{"formula": "orthorhombic Cd2F8GaNa", "sg": "Cmmm", "xc": "r2SCAN shifted to the HSE06 gap", "photon energy hν at the 1 per micron onset of direct absorption [eV]": 6.53, "calculated onset energy in excess of the band gap E_g [eV]": 0.55, "photon energy hν at the 10 per micron onset of direct absorption [eV]": 7.40, "direct-transition absorption coefficient α(589 nm) [per μm]": 0.00, "ideal solar cell efficiency for a 0.5 μm thick absorber with direct absorption only [%]": 0.0}
{"formula": "CaUNbO6", "sg": "P-31c", "xc": "r2SCAN+U", "μ_U [μB]": 0.90}
{"formula": "monoclinic C10H10Cl4N4Zn", "sg": "C2/c", "xc": "r2SCAN+rVV10", "atomic volume [Å³ per atom]": 11.9}
{"formula": "tetragonal Ca2GeNi4Sb3", "sg": "P-4m2", "xc": "r2SCAN", "lightness (L*)": 72, "a*": 2, "b* value": 14, "chroma in the CIE L*a*b* colour space": 15}
{"formula": "monoclinic ordered Hf0.5Zr0.5Bi2", "sg": "P2/m", "xc": "r2SCAN+rVV10", "optical reflectivity R at 450 nm [%]": 54, "optical reflectivity R at 550 nm [%]": 57, "optical reflectivity R at 633 nm [%]": 59, "optical reflectivity R at 650 nm [%]": 58}
{"formula": "orthorhombic Cs2S2SeTi", "sg": "Cmcm", "xc": "r2SCAN+rVV10", "avg. Bader charge (Cs) [e]": 0.80, "avg. Bader charge (Ti) [e]": 1.80, "avg. Bader charge (Se) [e]": -1.12, "avg. Bader charge (S) [e]": -1.14}
{"formula": "trigonal NpO6SrTi", "sg": "P-31c", "xc": "HSE06", "calculated E_g^dir [eV]": 3.78}
{"formula": "SrCo6Ga12", "sg": "R-3m", "xc": "r2SCAN", "density of states at the Fermi level [per eV per atom]": 0.49}
{"formula": "ThZn2", "sg": "P6/mmm", "xc": "r2SCAN", "bulk elastic modulus [GPa]": 80}
{"formula": "triclinic CaCo2Mn4O12", "sg": "P1", "xc": "r2SCAN+U+rVV10", "m_e* (17° from a*) [m_e]": 1.7, "electron effective mass m_e* (13° off the b-axis) [m_e]": 1.9, "effective mass of electrons at an angle of 9° to [1−11] [m_e]": 4.2}
{"formula": "orthorhombic C4O4Ru", "sg": "Ibam", "xc": "HSE06", "calculated E_g^dir [eV]": 3.14, "calculated band gap in the presence of spin-orbit coupling [eV]": 3.11}
{"formula": "orthorhombic SiZr5", "sg": "Cmmm", "xc": "r2SCAN", "heat of formation [eV/atom]": -0.22}
{"formula": "tetragonal BiCs2O4Tl", "sg": "I-4", "xc": "r2SCAN", "m_e* (DOS) [m_e]": 1.9, "effective DOS N_c (T = 300 K) [cm⁻³]": 6.7e+19, "splitting between the lowest and second-lowest conduction bands [eV]": 1.91, "hole mass [m_e]": 1.1, "hole density-of-states effective mass [m_e]": 1.2, "effective density of states for holes at T = 300 K [cm⁻³]": 3.4e+19}
{"formula": "rhombohedral Cs2Cu3F12Sn", "sg": "R-3m", "xc": "r2SCAN+U", "absolute value of the nuclear quadrupole coupling constant of copper [MHz]": 117, "max. NQR freq. (Cu) [MHz]": 58.7, "tin electric field gradient (V_zz) [×10²¹ V/m²]": 2.27, "asymmetry parameter η of the Sn EFG tensor": 0.02}
{"formula": "rhombohedral Au4CaSnZn2", "sg": "R-3m", "xc": "r2SCAN", "dip position in the reflection spectrum [nm]": 610, "reflectivity at the dip wavelength [%]": 71}
{"formula": "triclinic C14H13N3O7", "sg": "P-1", "xc": "r2SCAN+rVV10 shifted to the HSE06 gap", "refractive index at 589 nm for light polarized at 31° to a": 1.54, "index of refraction at 589 nm along a principal axis tilted 42° from b": 2.08, "refractive index at 589 nm at 44° to the c axis": 2.24}
{"formula": "hexagonal P4Rh6Zn", "sg": "P-6m2", "xc": "r2SCAN", "ε_2^inter(0.5 eV)": 42, "ε_2^inter(0.75 eV)": 24, "ε_2^inter(1 eV)": 23, "ε_2^inter(1.25 eV)": 25, "ε_2^inter(1.5 eV)": 24, "ε_2^inter(2 eV)": 18}
{"formula": "tetragonal Ag2La2O2SSe", "sg": "P4mm", "xc": "r2SCAN + SOC", "r2SCAN band gap with spin-orbit coupling [eV]": 1.64}
{"formula": "tetragonal C8H24N4P4", "sg": "I41/a", "xc": "r2SCAN+rVV10", "heat of formation [eV/atom]": -0.27}
{"formula": "cubic AlHfMoNb", "sg": "F-43m", "xc": "r2SCAN", "avg. Bader charge (Hf) [e]": 1.15, "avg. Bader charge (Nb) [e]": 0.32, "avg. Bader charge (Mo) [e]": -1.14, "avg. Bader charge (Al) [e]": -0.33}
{"formula": "Na3SiO3(OH)·H2O", "sg": "P21/c", "xc": "r2SCAN", "bulk elastic modulus [GPa]": 53}
{"formula": "MgHg3Te4", "sg": "Pmn21", "xc": "r2SCAN + SOC", "spin-splitting energy ΔE (VB) [meV]": 0.00, "k-linear spin-splitting coefficient of the valence band [eV Å]": 0.10, "spin-orbit-induced spin splitting in the conduction band [meV]": 5, "spin-splitting parameter α of the conduction band [eV Å]": 0.76}
{"formula": "monoclinic In2Pd5Pt2", "sg": "C2/m", "xc": "r2SCAN", "density of states at the Fermi level with spin-orbit coupling [per eV per atom]": 0.49}
{"formula": "monoclinic Co2Ni5Pt2", "sg": "C2/m", "xc": "r2SCAN", "absolute local spin moment on Co including SOC [μB]": 2.11, "absolute local spin moment on Ni including SOC [μB]": 0.85, "absolute local spin moment on Pt including SOC [μB]": 0.34, "total m_s (with SOC) [μB per formula unit]": 8.51}